Calculated properties

According to OFR2, Sc$_2$TiNbGe$_2$ in P-4m2 (-3% biaxial strain parallel to (001)) has a density of states within about 0.2 eV of the Fermi level of 0.899 states/eV per atom. At the r2SCAN+SOC level, Ni$_3$Au$_2$CuSn$_2$ in Pm (+2.4% strain applied along the [100] axis) shows a density of states within about 0.2 eV of the Fermi level of 0.541 states/eV per atom. At the r2SCAN level, ScNi$_5$In$_2$ in I4/mmm shows a density of states within about 0.2 eV of the Fermi level of 0.627 states/eV per atom. According to PBEsol, ZrFeC$_2$ in P4/nmm has a density of states within about 0.2 eV of the Fermi level of 0.373 states/eV per atom, a shear modulus (Hill average) of 131.7 GPa, a Young's modulus (Hill average) of 340.0 GPa, an elastic constant C11 of 437.2 GPa, an elastic constant C12 of 165.8 GPa and an elastic constant C13 of 176.3 GPa. According to OFR2, MgWMn2B4 in #47 (on the lattice of MgCrMn2B4) has a density of states within about 0.2 eV of the Fermi level of 0.430 states/eV per atom. At the WC level, tetragonal CaReSb2 (calcium rhenium antimonide) in P4/nmm shows a density of states within about 0.2 eV of the Fermi level of 0.648 states/eV per atom. At the LDA level, Hf$_4$PtPd in P4/mmm (+1.5% biaxial strain parallel to (001)) shows a density of states within about 0.2 eV of the Fermi level of 0.540 states/eV per atom. According to rVV10, CoPdGeSi3 in R3m (on the lattice of CoNiGeSi3) has a density of states within about 0.2 eV of the Fermi level of 0.156 states/eV per atom. At the PBEsol level, Au$_2$In$_2$C$_3$ in R3m (remark: doubtful: the average over energy may be far from the value at the Fermi level itself, and can even change the other way) shows a density of states within about 0.2 eV of the Fermi level of 0.397 states/eV per atom. According to r2SCAN, Mg$_7$Sn in P-6m2 (remark: doubtful) has a density of states within about 0.2 eV of the Fermi level of 0.454 states/eV per atom. At the vdW-DF2 level, bcc Sn in Im-3m shows a density of states within about 0.2 eV of the Fermi level of 0.719 states/eV per atom and a mean Fermi velocity of 11.48 10⁵ m/s. According to HSE06, ScAlSi$_2$ in P-3m1 (lattice fixed to that of LaAlSi$_2$) (remark: doubtful) has a density of states within about 0.2 eV of the Fermi level of 0.219 states/eV per atom. According to PBEsol, Y$_3$AuIn$_5$ in P-62m has a density of states within about 0.2 eV of the Fermi level of 0.451 states/eV per atom, a shear modulus (Hill average) of 37.28 GPa, a Young's modulus (Hill average) of 95.50 GPa, an elastic constant C11 of 109.8 GPa, an elastic constant C12 of 57.15 GPa and an elastic constant C13 of 50.56 GPa. At the PBEsol level, Pt2Ge3 in P63/mmc (on the lattice of Pt2Si3) shows a density of states within about 0.2 eV of the Fermi level of 0.319 states/eV per atom. At the PBEsol level, KCaHf2O6 in Cmmm shows a density of states within about 0.2 eV of the Fermi level of 0.723 states/eV per atom. At the AM05 level, MgTi$_3$Cu$_4$ in R-3m shows a density of states within about 0.2 eV of the Fermi level of 1.006 states/eV per atom, a spin polarisation near the Fermi level of -0.14 % and a largest spin moment on one atom of 0.588 μB. According to HSE06, Sc$_5$AuAg$_4$ in P4/mmm has a density of states within about 0.2 eV of the Fermi level of 0.593 states/eV per atom, a shear modulus (Hill average) of 39.20 GPa, a Young's modulus (Hill average) of 102.5 GPa, an elastic constant C11 of 117.7 GPa, an elastic constant C12 of 77.18 GPa and an elastic constant C13 of 69.97 GPa. At the PBEsol level, IrNi$_7$ in Fm-3m (+3% strain applied along the [001] axis) shows a density of states within about 0.2 eV of the Fermi level of 1.812 states/eV per atom, a spin polarisation near the Fermi level of -48.44 %, a largest spin moment on one atom of 0.779 μB, an energy relative to the unstrained cell of 5.540 meV/atom and a uniaxial stress, positive in tension of 5.680 GPa. According to PBEsol, Ti$_2$IrPtNi$_2$Ga$_2$ in P-4m2 (lattice fixed to that of Ti$_2$IrPtNi$_2$Al$_2$) has a density of states within about 0.2 eV of the Fermi level of 0.827 states/eV per atom. At the PBEsol level, Hf$_2$CoAl$_3$ in Cmmm (lattice fixed to that of Ti$_2$CoAl$_3$) shows a density of states within about 0.2 eV of the Fermi level of 0.729 states/eV per atom. At the OFR2 level, LiPt$_3$ in Pm-3m shows a density of states within about 0.2 eV of the Fermi level of 0.562 states/eV per atom. According to vdW-DF-cx, Ni$_3$Sb in Pm-3m has a density of states within about 0.2 eV of the Fermi level of 0.934 states/eV per atom, a mean Fermi velocity of 2.621 10⁵ m/s, a shear modulus (Hill average) of 74.02 GPa, a Young's modulus (Hill average) of 196.9 GPa, an elastic constant C11 of 277.2 GPa and an elastic constant C12 of 150.7 GPa. At the MS1 level, Ru$_2$Co$_3$Rh in Pmm2 shows a density of states within about 0.2 eV of the Fermi level of 0.835 states/eV per atom, a spin polarisation near the Fermi level of -14.38 % and a largest spin moment on one atom of 1.941 μB. At the HSE06 level, Mg2Y3 in P4/mmm (at 1.5 GPa) shows a density of states within about 0.2 eV of the Fermi level of 0.797 states/eV per atom.